1. Li2MgCdSb2 [P-4m2], on the lattice of Li2MgCdBi2: DFT (PBEsol) C13 16.44 GPa, C33 54.72 GPa, C44 25.56 GPa, polycrystalline Poisson's ratio ν (Hill average) 0.191, polycrystalline longitudinal sound velocity 3.779 km s⁻¹, transverse sound velocity vt of the polycrystalline aggregate 2.336 km s⁻¹
2. LaHI2 [P63/mmc]: vdW-DF C13 4.84 GPa, C33 17.40 GPa, C44 4.01 GPa, polycrystalline Poisson's ratio ν (Hill average) 0.254
3. ScNiO3 [R3c]: DFT (r2SCAN) C13 130.6 GPa, C33 209.4 GPa, C44 81.71 GPa, maximum local spin moment 0.950 μ_B, polycrystalline Poisson's ratio ν (Hill average) 0.329, polycrystalline longitudinal sound velocity 7.505 km s⁻¹
4. TiTaNb [P3m1]: DFT (PBEsol) C13 121.1 GPa, C33 267.4 GPa, C44 48.90 GPa, polycrystalline Poisson's ratio ν (Hill average) 0.365, polycrystalline longitudinal sound velocity 4.747 km s⁻¹, transverse sound velocity vt of the polycrystalline aggregate 2.186 km s⁻¹
5. NaLi2AcSb2 [P-3m1]: DFT (PBEsol) C13 20.67 GPa, C33 73.22 GPa, C44 34.43 GPa, polycrystalline Poisson's ratio ν (Hill average) 0.189, polycrystalline longitudinal sound velocity 3.842 km s⁻¹, transverse sound velocity vt of the polycrystalline aggregate 2.380 km s⁻¹
6. GdCoAl5 [P4/mmm]: DFT (PBEsol) C13 43.89 GPa, C33 211.3 GPa, C44 70.23 GPa, maximum local spin moment 7.001 μ_B, polycrystalline Poisson's ratio ν (Hill average) 0.197, polycrystalline longitudinal sound velocity 6.336 km s⁻¹
7. Mo2W2S7Te [P3m1]: GFN1-xTB (tight binding) (remark: doubtful: it relaxed to a cell whose proportions differ from the given one's by over 8%) C13 15.55 GPa, C33 100.2 GPa, C44 11.81 GPa, polycrystalline Poisson's ratio ν (Hill average) 0.261
8. NbTa2Fe3 [P4/mmm]: DFT-LDA C13 206.7 GPa, C33 340.5 GPa, C44 59.15 GPa, maximum local spin moment 0.995 μ_B, magnetocrystalline anisotropy energy (MAE, easy axis positive) -0.011 meV per atom, uniaxial magnetocrystalline anisotropy constant Ku (positive for easy axis) -0.135 MJ/m³
9. W2MnPtNi2 [P4mm]: DFT (r2SCAN) (remark: not the ground state) C13 172.2 GPa, C33 330.2 GPa, C44 122.4 GPa, maximum local spin moment 3.781 μ_B, polycrystalline Poisson's ratio ν (Hill average) 0.333, polycrystalline longitudinal sound velocity 4.899 km s⁻¹
10. LiHg2TlS4 [I-42m]: DFT (PBEsol) C13 40.28 GPa, C33 57.90 GPa, C44 22.12 GPa, polycrystalline Poisson's ratio ν (Hill average) 0.358, polycrystalline longitudinal sound velocity 3.187 km s⁻¹, transverse sound velocity vt of the polycrystalline aggregate 1.498 km s⁻¹
11. AlTaNi2 [P4/mmm]: hybrid DFT (HSE06) C13 152.9 GPa, C33 298.3 GPa, C44 127.8 GPa, polycrystalline Poisson's ratio ν (Hill average) 0.329, polycrystalline longitudinal sound velocity 5.330 km s⁻¹, transverse sound velocity vt of the polycrystalline aggregate 2.689 km s⁻¹
12. Y2Mn3OsSi4 [P-4m2]: DFT (r2SCAN) C13 83.13 GPa, C33 230.0 GPa, C44 104.1 GPa, maximum local spin moment 3.011 μ_B, polycrystalline Poisson's ratio ν (Hill average) 0.233, polycrystalline longitudinal sound velocity 6.195 km s⁻¹
13. ReCoIn [I4mm]: DFT-LDA C13 162.8 GPa, C33 276.2 GPa, C44 67.08 GPa, maximum local spin moment 0.000 μ_B, polycrystalline Poisson's ratio ν (Hill average) 0.346, polycrystalline longitudinal sound velocity 4.679 km s⁻¹
14. CClN [R3m]: r²SCAN+D3(BJ) C13 0.69 GPa, C33 65.12 GPa, C44 2.24 GPa, polycrystalline Poisson's ratio ν (Hill average) 0.280
15. Sr2CdH6 [P-3m1], on the lattice of Sr2MgH6: DFT (r2SCAN) C13 34.47 GPa, C33 107.3 GPa, C44 45.32 GPa, polycrystalline Poisson's ratio ν (Hill average) 0.226, polycrystalline longitudinal sound velocity 4.933 km s⁻¹, transverse sound velocity vt of the polycrystalline aggregate 2.934 km s⁻¹
16. Mg4Co2NiZn [R-3m]: DFT (PBEsol) C13 36.70 GPa, C33 198.8 GPa, C44 27.60 GPa, maximum local spin moment 0.165 μ_B, polycrystalline Poisson's ratio ν (Hill average) 0.370, polycrystalline longitudinal sound velocity 5.018 km s⁻¹
17. LaSH [P-6m2]: DFT (PBEsol) C13 36.96 GPa, C33 168.5 GPa, C44 47.63 GPa, polycrystalline Poisson's ratio ν (Hill average) 0.240, polycrystalline longitudinal sound velocity 5.435 km s⁻¹, transverse sound velocity vt of the polycrystalline aggregate 3.177 km s⁻¹
18. Ti2Ir2Co2ZnAl [P-4m2]: DFT (r2SCAN) C13 169.3 GPa, C33 259.8 GPa, C44 126.2 GPa, maximum local spin moment 1.094 μ_B, polycrystalline Poisson's ratio ν (Hill average) 0.317, polycrystalline longitudinal sound velocity 5.393 km s⁻¹
19. CdGe2 [R-3m]: DFT (r2SCAN) C13 37.86 GPa, C33 85.98 GPa, C44 7.83 GPa, polycrystalline Poisson's ratio ν (Hill average) 0.354, polycrystalline longitudinal sound velocity 3.518 km s⁻¹, transverse sound velocity vt of the polycrystalline aggregate 1.671 km s⁻¹
20. RbKPb2P2 [P3m1]: DFT (PBEsol) C13 14.34 GPa, C33 33.23 GPa, C44 13.49 GPa, polycrystalline Poisson's ratio ν (Hill average) 0.251, polycrystalline longitudinal sound velocity 2.890 km s⁻¹, transverse sound velocity vt of the polycrystalline aggregate 1.666 km s⁻¹
21. Ca2CdO3 [P-3m1], on the lattice of Ca2MgO3: DFT (PBEsol) C13 139.4 GPa, C33 268.8 GPa, C44 87.32 GPa, polycrystalline Poisson's ratio ν (Hill average) 0.313, polycrystalline longitudinal sound velocity 7.326 km s⁻¹, transverse sound velocity vt of the polycrystalline aggregate 3.823 km s⁻¹
22. Hf2C [P-3m1]: AM05 C13 66.69 GPa, C33 283.2 GPa, C44 33.07 GPa, polycrystalline Poisson's ratio ν (Hill average) 0.297, polycrystalline longitudinal sound velocity 4.354 km s⁻¹, transverse sound velocity vt of the polycrystalline aggregate 2.341 km s⁻¹
23. TaZnAl2 [I4/mmm]: HSE12s C13 62.02 GPa, C33 294.0 GPa, C44 109.4 GPa, polycrystalline Poisson's ratio ν (Hill average) 0.214, polycrystalline longitudinal sound velocity 5.844 km s⁻¹, transverse sound velocity vt of the polycrystalline aggregate 3.526 km s⁻¹
24. Cd3ZnS2Te2 [R3m]: DFT (r2SCAN) C13 33.68 GPa, C33 88.62 GPa, C44 13.91 GPa, polycrystalline Poisson's ratio ν (Hill average) 0.345, polycrystalline longitudinal sound velocity 3.756 km s⁻¹, transverse sound velocity vt of the polycrystalline aggregate 1.827 km s⁻¹
25. Ag2LiSbS4 [I-42m]: DFT (PBEsol) C13 42.41 GPa, C33 62.52 GPa, C44 19.55 GPa, polycrystalline Poisson's ratio ν (Hill average) 0.375, polycrystalline longitudinal sound velocity 3.783 km s⁻¹, transverse sound velocity vt of the polycrystalline aggregate 1.693 km s⁻¹
26. Al3PAs2 [I-4m2]: DFT-LDA C13 58.53 GPa, C33 119.0 GPa, C44 57.92 GPa, polycrystalline Poisson's ratio ν (Hill average) 0.261, hardness (Vickers, empirical estimate) 6.787 GPa, polycrystalline longitudinal sound velocity 6.424 km s⁻¹
27. ScSbSeTe2 [R3m]: r²SCAN+D3(BJ) C13 17.76 GPa, C33 50.44 GPa, C44 20.48 GPa, polycrystalline Poisson's ratio ν (Hill average) 0.234
28. HfNi2Zn [P4/mmm]: rVV10 C13 112.1 GPa, C33 210.6 GPa, C44 50.26 GPa, polycrystalline Poisson's ratio ν (Hill average) 0.342, polycrystalline longitudinal sound velocity 4.440 km s⁻¹, transverse sound velocity vt of the polycrystalline aggregate 2.176 km s⁻¹
29. AuAlGeSe4 [I-4]: DFT (PBEsol) C13 32.24 GPa, C33 60.01 GPa, C44 27.56 GPa, polycrystalline Poisson's ratio ν (Hill average) 0.278, polycrystalline longitudinal sound velocity 3.346 km s⁻¹, transverse sound velocity vt of the polycrystalline aggregate 1.856 km s⁻¹
30. LiRhS2 [R-3m]: DFT (PBEsol) C13 43.41 GPa, C33 76.88 GPa, C44 21.30 GPa, polycrystalline Poisson's ratio ν (Hill average) 0.307, polycrystalline longitudinal sound velocity 4.978 km s⁻¹, transverse sound velocity vt of the polycrystalline aggregate 2.626 km s⁻¹
31. Pd8Mn [I4/mmm]: DFT (PBEsol) C13 169.6 GPa, C33 236.8 GPa, C44 96.72 GPa, maximum local spin moment 3.884 μ_B, polycrystalline Poisson's ratio ν (Hill average) 0.349, polycrystalline longitudinal sound velocity 4.899 km s⁻¹
32. TiRu3 [I4/mmm]: DFT (r2SCAN) C13 215.9 GPa, C33 352.6 GPa, C44 138.4 GPa, polycrystalline Poisson's ratio ν (Hill average) 0.337, polycrystalline longitudinal sound velocity 6.171 km s⁻¹, transverse sound velocity vt of the polycrystalline aggregate 3.059 km s⁻¹